DFT results

crystal, system, theory, remark, result
clean (110) surface of molybdenum, "surface Mo atom (bonded to H and 10 Mo, and to Cl of the adsorbate; level with the adsorbate-free surface's top heavy atom) beside reacted HfCp2Cl2 (split into C10H9ClHf (on Mo), H (on Mo) and Cl (on Mo)), at a coverage of 0.89/nm²", PBEsol ΔSCF on r2SCAN+rVV10 geometries, "its lab check passed, but had no case like this; other products may be lower", Mo 3d5/2 core-electron binding energy (CEBE) from E_F on a scale anchored to one measured line 227.72 eV; Mo 3d5/2 binding energy shift relative to the substrate peak -0.17 eV
hydroxylated m-HfO2(-111) with terminal and bridging OH coverages of 2.3 and 2.3 nm⁻², "Mo atom (bonded to O and 4 Cl, and to O of the surface) of intact adsorbed MoOCl4, at a coverage of 0.76/nm²", HSE06 ΔSCF on r2SCAN+rVV10 geometries, "its lab check passed, but had no case like this; partly dissociated, with a bond stretched by over 18%; its calibration, in a metal, may not carry over; a bond of the surface opens; less sure, as electrons probably drifted into a level that the hole pulls down; functionals disagree widely; less sure for a transition metal in a compound", "Mo 3d5/2 binding energy (referenced to the vacuum level of the adsorbate-free surface, calibrated to one measured line) 238.69 eV"
amorphous SiO2 between Mo(110) electrodes with 1.8 more O per nm², Mo atom (bonded to 1 Si at 2.38 Å and 10 Mo at 2.58 to 3.12 Å; in the electrode's outer plane) in a stack, PBEsol ΔSCF on r2SCAN geometries, "atoms' shifts narrowly missed their lab check; one small model of the interface; the stack has a lower, rebuilt form", "BE(Mo 3d5/2) from the Fermi level after calibration against a single measured line 227.76 eV; relative Mo 3d binding energy (mean line inside the electrode set to zero) -0.36 eV; molybdenum 3d binding energy shift excluding final-state screening, measured from the average line inside the electrode -0.37 eV; core-hole screening contribution to the Mo 3d binding energy shift from the average line position inside the electrode 0.01 eV"
amorphous Al2O3 with 7.2 OH per nm², "Mo atom (in C8H25MoN4; bonded to 4 N, and to O of the surface) of reacted Mo(NMe2)4 (turned into C8H25MoN4 (with H from the slab, on O)), coverage 0.90 per nm²", PBEsol ΔSCF on r2SCAN+rVV10 geometries, "its lab check passed, but had no case like this; one small patch, and a learned potential made the glass; the surface is metastable, as it has a lower form; its calibration, in a metal, may not carry over; other products may be lower; less sure for a transition metal in a compound", "Mo 3d5/2 binding energy (referenced to the vacuum level of the adsorbate-free surface, calibrated to one measured line) 234.24 eV"
"clean NiSi(010) (Pnma setting, b the shortest axis)", "Mo atom (in C5MoO5; bonded to 5 C, and to Si and 2 Ni of the surface) of reacted Mo(CO)6 (split into C5MoO5 (on Ni and Si) and CO (on Ni)), at a coverage of 0.89/nm²", r2SCAN ΔSCF on r2SCAN+rVV10 geometries, "its lab check passed, but had no case like this; the thin slab distorts; the surface is metastable, as it has a lower form; its calibration, in a metal, may not carry over; other products may be lower; less sure for a transition metal in a compound", Mo 3d5/2 core-electron binding energy (CEBE) from E_F on a scale anchored to one measured line 228.12 eV